DFT results

Calculations on MoTeS4 (P2/m, No. 10) with PBEsol+SOC yield an average DOS within approximately ±0.2 eV of the Fermi level of 0.756 states/eV per atom and a maximum spin magnetic moment on a single atom of 0.001 μB.
Calculations on Na2HgSiSeTe3 (Cm, No. 8) with DFT-PBEsol yield a G_VRH of 7.85 GPa, a Hill-averaged Young's modulus of 21.13 GPa, a highest phonon frequency at q = 0 for the cell used in the calculation of 407.5 cm^-1, a ν_H of 0.345, a v_L (polycrystal) of 2.551 km/s and a S-wave velocity of the polycrystalline material of 1.240 km/s.
Calculations on WRhCu2 (P4/mmm) with hybrid DFT (HSE06) yield an average volume per atom of 13 Å³ per atom.
With DFT (LDA), we obtain for the Sr-Hf-Ir-Al compound SrHfIr2Al (I-4m2, No. 119) an average DOS within approximately ±0.2 eV of the Fermi level of 0.494 states/eV per atom.
With GAM, we obtain for CsScCdBr6 (cesium scandium cadmium bromide) (P312, No. 149) (remark: doubtful) a direction-averaged hole mass m_h (harmonic mean) of 3.077 mₑ.
With DFT-PBEsol, we obtain for the W-Ga compound WGa2 (Cmcm, No. 63) an average DOS within approximately ±0.2 eV of the Fermi level of 0.256 states/eV per atom, a G_VRH of 107.9 GPa, a Hill-averaged Young's modulus of 269.6 GPa, a ν_H of 0.249, a v_L (polycrystal) of 5.188 km/s and a S-wave velocity of the polycrystalline material of 2.997 km/s.
Calculations on rock-salt MgSe (-1.5% uniaxial strain along [111]) with PET-MAD-S 1.6 (machine-learned potential) yield an average volume per atom of 20 Å³ per atom.
With DFT (r2SCAN), we obtain for Sn3InO (tin indium oxide) (Pm-3m, No. 221) a length of lattice vector a of 4.863 Å, a mass density of 7.030 g/cm³, a mean distance to the closest neighbouring atom of 2.633 Å and an average distance between Sn and its 2 nearest neighbours of 2.432 Å.
Calculations on PbZnO2 (lead zinc oxide) (Pnma, No. 62) (at 8 GPa) with GLLB-SC yield a computed minimum vertical band gap of 3.375 eV.
With hybrid DFT (HSE06), we obtain for Y3Si2 (yttrium silicide) (P4/mbm, No. 127) (on the lattice of Sc3Si2) an average DOS within approximately ±0.2 eV of the Fermi level of 0.611 states/eV per atom.
With hybrid DFT (HSE06), we obtain for TaWCr2 (Fm-3m) an average DOS within approximately ±0.2 eV of the Fermi level of 0.535 states/eV per atom and a mean Fermi velocity ⟨v_F⟩ of 5.815 10⁵ m/s.
With WC, we obtain for Y2PdTe (yttrium palladium telluride) (R-3m, No. 166) a computed energy band gap of 0.0 eV.
With HISS, we obtain for TiIrAl5 (P4/mmm) (remark: without LO-TO splitting) a highest-frequency Γ mode without LO–TO splitting of 377 cm^-1.
With WC, we obtain for Ca2BiSb2 (calcium bismuth antimonide) (Immm, No. 71) an average DOS within approximately ±0.2 eV of the Fermi level of 0.425 states/eV per atom.
Calculations on In4GaN4Sb (R3m, No. 160) with DFT-PBEsol yield an average volume per atom of 17 Å³ per atom.
Calculations on Cu5InGe (P4/mmm) with hybrid DFT (HSE06) yield an average DOS within approximately ±0.2 eV of the Fermi level of 0.239 states/eV per atom.